Calculated properties

gas-phase reaction Zn(vinyl)Cl → ZnHCl + C2H2 / transition-state theory on CCSD(T)//PBE0-D3(BJ) (remark: not checked against measurements) / log10 of the high-pressure-limit rate constant in s⁻¹ at 200 °C -15.3 / log10 of the high-pressure-limit rate constant in s⁻¹ at 300 °C -10.2 / log10 of the high-pressure-limit rate constant in s⁻¹ at 400 °C -6.6
gas-phase reaction TeH(vinyl) → Te + C2H4 / transition-state theory on ωB97M-V//PBE0-D3(BJ) (remark: not checked against measurements; the products need a change of spin) / log10 of the high-pressure-limit rate constant in s⁻¹ at 200 °C -2.5 / log10 of the high-pressure-limit rate constant in s⁻¹ at 300 °C 0.2 / log10 of the high-pressure-limit rate constant in s⁻¹ at 400 °C 2.1
the gas-phase reaction SiH3Me → SiH2 + CH4 / transition-state theory on ωB97M(2)//PBE0-D3(BJ) (remark: not checked against measurements) / log10 of the high-pressure-limit rate constant in s⁻¹ at 200 °C -20.1 / log10 of the high-pressure-limit rate constant in s⁻¹ at 300 °C -14.1 / log10 of the high-pressure-limit rate constant in s⁻¹ at 400 °C -10.0
gas-phase reaction InCl2(NHEt) → InHCl2 + HN=CHMe / transition-state theory on r2SCAN-D4//PBE0-D3(BJ) (remark: not checked against measurements) / log10 of the high-pressure-limit rate constant in s⁻¹ at 200 °C -2.1 / log10 of the high-pressure-limit rate constant in s⁻¹ at 300 °C 0.6 / log10 of the high-pressure-limit rate constant in s⁻¹ at 400 °C 2.5
gas-phase reaction Hf(NMe2)3(NEtMe) → HfH(NMe2)3 + MeN=CHMe / transition-state theory on ωB97M(2)//PBE0-D3(BJ) (remark: not checked against measurements; the saddle lies below the separated products) / log10 of the high-pressure-limit rate constant in s⁻¹ at 200 °C -5.2 / log10 of the high-pressure-limit rate constant in s⁻¹ at 300 °C -2.0 / log10 of the high-pressure-limit rate constant in s⁻¹ at 400 °C 0.3
gas-phase reaction BiH2(NiPr2) → BiH + HNiPr2 / transition-state theory on ωB97M-V//PBE0-D3(BJ) (remark: not checked against measurements; the products need a change of spin) / log10 of the high-pressure-limit rate constant in s⁻¹ at 200 °C -2.0 / log10 of the high-pressure-limit rate constant in s⁻¹ at 300 °C 0.6 / log10 of the high-pressure-limit rate constant in s⁻¹ at 400 °C 2.5
the gas-phase reaction SnMe3(NEt2) → SnHMe3 + EtN=CHMe / transition-state theory on r2SCAN-D4//PBE0-D3(BJ) (remark: not checked against measurements) / log10 of the high-pressure-limit rate constant in s⁻¹ at 200 °C -11.7 / log10 of the high-pressure-limit rate constant in s⁻¹ at 300 °C -7.3 / log10 of the high-pressure-limit rate constant in s⁻¹ at 400 °C -4.2
gas-phase reaction Zn(NEtMe)2 → ZnH(NEtMe) + MeN=CHMe / transition-state theory on PBE0-D3(BJ) (remark: not checked against measurements) / log10 of the high-pressure-limit rate constant in s⁻¹ at 200 °C -5.7 / log10 of the high-pressure-limit rate constant in s⁻¹ at 300 °C -2.3 / log10 of the high-pressure-limit rate constant in s⁻¹ at 400 °C 0.0
gas-phase reaction Zr(NMe2)3(OEt) → Zr(NMe2)3(OH) + C2H4 / transition-state theory on ωB97M(2)//PBE0-D3(BJ) (remark: not checked against measurements) / log10 of the high-pressure-limit rate constant in s⁻¹ at 200 °C -17.8 / log10 of the high-pressure-limit rate constant in s⁻¹ at 300 °C -12.4 / log10 of the high-pressure-limit rate constant in s⁻¹ at 400 °C -8.5
gas-phase reaction Ca(OiPr)2 → CaH(OiPr) + Me2CO / transition-state theory on ωB97M-V (remark: not checked against measurements; the saddle lies below the separated products) / log10 of the high-pressure-limit rate constant in s⁻¹ at 200 °C -3.2 / log10 of the high-pressure-limit rate constant in s⁻¹ at 300 °C 0.7 / log10 of the high-pressure-limit rate constant in s⁻¹ at 400 °C 3.5
the gas-phase reaction S(OEt)2 → SH(OEt) + MeCHO / transition-state theory on PBE0-D3(BJ) (remark: not checked against measurements) / log10 of the high-pressure-limit rate constant in s⁻¹ at 200 °C -9.5 / log10 of the high-pressure-limit rate constant in s⁻¹ at 300 °C -5.5 / log10 of the high-pressure-limit rate constant in s⁻¹ at 400 °C -2.7
gas-phase reaction AsH2(OMe) → AsH3 + HCHO / transition-state theory on PBE0-D3(BJ) (remark: not checked against measurements) / log10 of the high-pressure-limit rate constant in s⁻¹ at 200 °C -17.9 / log10 of the high-pressure-limit rate constant in s⁻¹ at 300 °C -12.5 / log10 of the high-pressure-limit rate constant in s⁻¹ at 400 °C -8.6
gas-phase reaction GeH3(NH2) → GeH2 + NH3 / transition-state theory on PBE0-D3(BJ) (remark: not checked against measurements) / log10 of the high-pressure-limit rate constant in s⁻¹ at 200 °C -11.9 / log10 of the high-pressure-limit rate constant in s⁻¹ at 300 °C -7.4 / log10 of the high-pressure-limit rate constant in s⁻¹ at 400 °C -4.3
the gas-phase reaction PbEt4 → PbHEt3 + C2H4 / transition-state theory on ωB97M(2)//ωB97M-V (remark: not checked against measurements) / log10 of the high-pressure-limit rate constant in s⁻¹ at 200 °C -20.0 / log10 of the high-pressure-limit rate constant in s⁻¹ at 300 °C -14.2 / log10 of the high-pressure-limit rate constant in s⁻¹ at 400 °C -10.2
gas-phase reaction SnH3(tBu) → SnH4 + Me2C=CH2 / transition-state theory on ωB97M-V//PBE0-D3(BJ) (remark: not checked against measurements) / log10 of the high-pressure-limit rate constant in s⁻¹ at 200 °C -24.5 / log10 of the high-pressure-limit rate constant in s⁻¹ at 300 °C -17.8 / log10 of the high-pressure-limit rate constant in s⁻¹ at 400 °C -13.1
gas-phase reaction SiMe3(iPr) → SiHMe3 + propene / transition-state theory on ωB97M-V//PBE0-D3(BJ) (remark: not checked against measurements) / log10 of the high-pressure-limit rate constant in s⁻¹ at 200 °C -28.4 / log10 of the high-pressure-limit rate constant in s⁻¹ at 300 °C -21.2 / log10 of the high-pressure-limit rate constant in s⁻¹ at 400 °C -16.1
the gas-phase reaction ZnMe(OiPr) → ZnMe(OH) + propene / transition-state theory on r2SCAN-D4//PBE0-D3(BJ) (remark: not checked against measurements) / log10 of the high-pressure-limit rate constant in s⁻¹ at 200 °C -12.6 / log10 of the high-pressure-limit rate constant in s⁻¹ at 300 °C -7.9 / log10 of the high-pressure-limit rate constant in s⁻¹ at 400 °C -4.6
the gas-phase reaction MoH(NMe2)3 → Mo(NMe2)2 + HNMe2 / transition-state theory on r2SCAN-D4//PBE0-D3(BJ) (remark: not checked against measurements; the saddle lies below the separated products; a ground state's spin is unsure; the products need a change of spin) / log10 of the high-pressure-limit rate constant in s⁻¹ at 200 °C -5.8 / log10 of the high-pressure-limit rate constant in s⁻¹ at 300 °C -2.5 / log10 of the high-pressure-limit rate constant in s⁻¹ at 400 °C -0.2
gas-phase reaction GaMe2(NHiPr) → GaMe2(NH2) + propene / transition-state theory on r2SCAN-D4//PBE0-D3(BJ) (remark: not checked against measurements) / log10 of the high-pressure-limit rate constant in s⁻¹ at 200 °C -18.0 / log10 of the high-pressure-limit rate constant in s⁻¹ at 300 °C -12.5 / log10 of the high-pressure-limit rate constant in s⁻¹ at 400 °C -8.6
gas-phase reaction AlH2(vinyl) → AlH + C2H4 / transition-state theory on PBE0-D3(BJ)//ωB97M-V (remark: not checked against measurements) / log10 of the high-pressure-limit rate constant in s⁻¹ at 200 °C -15.7 / log10 of the high-pressure-limit rate constant in s⁻¹ at 300 °C -10.7 / log10 of the high-pressure-limit rate constant in s⁻¹ at 400 °C -7.1
the gas-phase reaction Ga(tBu)Cl2 → GaHCl2 + Me2C=CH2 / transition-state theory on r2SCAN-D4//PBE0-D3(BJ) (remark: not checked against measurements) / log10 of the high-pressure-limit rate constant in s⁻¹ at 200 °C -8.2 / log10 of the high-pressure-limit rate constant in s⁻¹ at 300 °C -4.5 / log10 of the high-pressure-limit rate constant in s⁻¹ at 400 °C -1.9
gas-phase reaction Lu(NMe2)3 → LuH(NMe2)2 + MeN=CH2 / transition-state theory on PBE0-D3(BJ) (remark: not checked against measurements; the saddle lies below the separated products) / log10 of the high-pressure-limit rate constant in s⁻¹ at 200 °C -2.2 / log10 of the high-pressure-limit rate constant in s⁻¹ at 300 °C 1.5 / log10 of the high-pressure-limit rate constant in s⁻¹ at 400 °C 4.1
the gas-phase reaction V(NHtBu)4 → V(NH2)(NHtBu)3 + Me2C=CH2 / transition-state theory on ωB97M(2)//PBE0-D3(BJ) (remark: not checked against measurements) / log10 of the high-pressure-limit rate constant in s⁻¹ at 200 °C -19.0 / log10 of the high-pressure-limit rate constant in s⁻¹ at 300 °C -13.4 / log10 of the high-pressure-limit rate constant in s⁻¹ at 400 °C -9.4
gas-phase reaction Ti(iPr)(NMe2)3 → TiH(NMe2)3 + propene / transition-state theory on r2SCAN-D4//PBE0-D3(BJ) (remark: not checked against measurements) / log10 of the high-pressure-limit rate constant in s⁻¹ at 200 °C -3.2 / log10 of the high-pressure-limit rate constant in s⁻¹ at 300 °C -0.4 / log10 of the high-pressure-limit rate constant in s⁻¹ at 400 °C 1.6
gas-phase reaction AlCl2(NHiPr) → AlCl2(NH2) + propene / transition-state theory on CCSD(T)//PBE0-D3(BJ) (remark: not checked against measurements) / log10 of the high-pressure-limit rate constant in s⁻¹ at 200 °C -22.2 / log10 of the high-pressure-limit rate constant in s⁻¹ at 300 °C -15.9 / log10 of the high-pressure-limit rate constant in s⁻¹ at 400 °C -11.5
gas-phase reaction SiH2Cl2 → SiCl2 + H2 / transition-state theory on r2SCAN-D4//PBE0-D3(BJ) (remark: not checked against measurements) / log10 of the high-pressure-limit rate constant in s⁻¹ at 200 °C -18.7 / log10 of the high-pressure-limit rate constant in s⁻¹ at 300 °C -13.0 / log10 of the high-pressure-limit rate constant in s⁻¹ at 400 °C -9.0
gas-phase reaction SnH3(vinyl) → SnH4 + C2H2 / transition-state theory on r2SCAN-D4//PBE0-D3(BJ) (remark: not checked against measurements) / log10 of the high-pressure-limit rate constant in s⁻¹ at 200 °C -22.6 / log10 of the high-pressure-limit rate constant in s⁻¹ at 300 °C -16.2 / log10 of the high-pressure-limit rate constant in s⁻¹ at 400 °C -11.6
the gas-phase reaction Ta(NEtMe)5 → TaH(NEtMe)4 + MeN=CHMe / transition-state theory on PBE0-D3(BJ) (remark: not checked against measurements) / log10 of the high-pressure-limit rate constant in s⁻¹ at 200 °C -5.1 / log10 of the high-pressure-limit rate constant in s⁻¹ at 300 °C -1.9 / log10 of the high-pressure-limit rate constant in s⁻¹ at 400 °C 0.4
gas-phase reaction ZnH(NMe2) → Zn + HNMe2 / transition-state theory on ωB97M(2)//PBE0-D3(BJ) (remark: not checked against measurements) / log10 of the high-pressure-limit rate constant in s⁻¹ at 200 °C -14.8 / log10 of the high-pressure-limit rate constant in s⁻¹ at 300 °C -9.9 / log10 of the high-pressure-limit rate constant in s⁻¹ at 400 °C -6.4
gas-phase reaction SnH3(NMe2) → SnH2 + HNMe2 / transition-state theory on ωB97M-V//PBE0-D3(BJ) (remark: not checked against measurements) / log10 of the high-pressure-limit rate constant in s⁻¹ at 200 °C -7.9 / log10 of the high-pressure-limit rate constant in s⁻¹ at 300 °C -4.2 / log10 of the high-pressure-limit rate constant in s⁻¹ at 400 °C -1.6
gas-phase reaction SnH3(vinyl) → SnH2 + C2H4 / transition-state theory on CCSD(T)//PBE0-D3(BJ) (remark: not checked against measurements) / log10 of the high-pressure-limit rate constant in s⁻¹ at 200 °C -11.3 / log10 of the high-pressure-limit rate constant in s⁻¹ at 300 °C -7.0 / log10 of the high-pressure-limit rate constant in s⁻¹ at 400 °C -4.0
gas-phase reaction PtHMe(cod) → Pt(cod) + CH4, cod: 1,5-cyclooctadiene / transition-state theory on ωB97M(2)//PBE0-D3(BJ) (remark: not checked against measurements; the saddle lies below the separated products) / log10 of the high-pressure-limit rate constant in s⁻¹ at 200 °C -2.0 / log10 of the high-pressure-limit rate constant in s⁻¹ at 300 °C 1.3 / log10 of the high-pressure-limit rate constant in s⁻¹ at 400 °C 3.7